{"formula": "hexagonal Hf5Sn2N4", "sg": "P-6m2", "xc": "DFT-r2SCAN", "G [GPa]": 103, "Young's modulus E [GPa]": 257}
{"formula": "cubic VMnCo2", "sg": "Fm-3m", "xc": "DFT-r2SCAN", "G [GPa]": 106, "Young's modulus E [GPa]": 268}
{"formula": "trigonal Ni2Cu5Sn4Sb4", "sg": "P-3m1", "xc": "DFT-r2SCAN", "G [GPa]": 36, "Young's modulus E [GPa]": 95}
{"formula": "orthorhombic Ba2HfTe4", "sg": "Pbam", "xc": "r2SCAN+rVV10", "G [GPa]": 19, "Young's modulus E [GPa]": 47}
{"formula": "triclinic Hf9N10H2", "sg": "P-1", "xc": "DFT-r2SCAN", "G [GPa]": 150, "Young's modulus E [GPa]": 371}
{"formula": "rhombohedral Al15WO24", "sg": "R32", "xc": "DFT-r2SCAN", "G [GPa]": 155, "Young's modulus E [GPa]": 387}
{"formula": "orthorhombic Nb5MoC6", "sg": "Pmma", "xc": "DFT-r2SCAN", "G [GPa]": 173, "Young's modulus E [GPa]": 438}
{"formula": "orthorhombic Cu2Sc2O5", "sg": "Pna21", "xc": "r2SCAN+U+rVV10", "G [GPa]": 69, "Young's modulus E [GPa]": 181}
{"formula": "trigonal ReAu11Bi6Sb12Te6", "sg": "P-3", "xc": "DFT-r2SCAN", "G [GPa]": 20, "Young's modulus E [GPa]": 55}
{"formula": "tetragonal Cs2LiInBi2", "sg": "P-4m2", "xc": "r2SCAN+rVV10", "G [GPa]": 10, "Young's modulus E [GPa]": 25}
{"formula": "orthorhombic CaPoO3", "sg": "Pnma", "xc": "DFT-r2SCAN", "G [GPa]": 40, "Young's modulus E [GPa]": 102}
{"formula": "monoclinic MgCrO4", "sg": "C2/m", "xc": "DFT-r2SCAN", "G [GPa]": 43, "Young's modulus E [GPa]": 112}
{"formula": "half-Heusler MgNiBi", "xc": "DFT-r2SCAN", "G [GPa]": 39, "Young's modulus E [GPa]": 101}
{"formula": "cubic TiNi6Si", "sg": "Fm-3m", "xc": "DFT-r2SCAN", "G [GPa]": 108, "Young's modulus E [GPa]": 280}
{"formula": "GaIrO4", "sg": "Cmmm", "xc": "DFT-r2SCAN", "G [GPa]": 109, "Young's modulus E [GPa]": 283}
{"formula": "Os5ZnAl7", "sg": "I4mm", "xc": "DFT-r2SCAN", "G [GPa]": 127, "Young's modulus E [GPa]": 318}
{"formula": "rhombohedral KY4Th3As6Te2", "sg": "R-3m", "xc": "DFT-r2SCAN", "G [GPa]": 40, "Young's modulus E [GPa]": 100}
{"formula": "trigonal Mg32TeSe25S6", "sg": "P3m1", "xc": "DFT-r2SCAN", "G [GPa]": 18, "Young's modulus E [GPa]": 48}
{"formula": "orthorhombic Ti2Si3Se", "sg": "Cmcm", "xc": "DFT-r2SCAN", "G [GPa]": 87, "Young's modulus E [GPa]": 207}
{"formula": "orthorhombic Zr5Pd6Sn9", "sg": "Pnna", "xc": "DFT-r2SCAN", "G [GPa]": 52, "Young's modulus E [GPa]": 134}
{"formula": "triclinic Mo4O7", "sg": "P-1", "xc": "DFT-r2SCAN", "G [GPa]": 135, "Young's modulus E [GPa]": 342}
{"formula": "Li3Sr2SbO6", "sg": "Fddd", "xc": "DFT-r2SCAN", "G [GPa]": 40, "Young's modulus E [GPa]": 103}
{"formula": "monoclinic Bi3SbS6", "sg": "P21/m", "xc": "r2SCAN+rVV10", "G [GPa]": 14.6, "Young's modulus E [GPa]": 39.3}
{"formula": "triclinic CuFe6Cr2Te6", "sg": "P-1", "xc": "DFT-r2SCAN", "G [GPa]": 20, "Young's modulus E [GPa]": 53}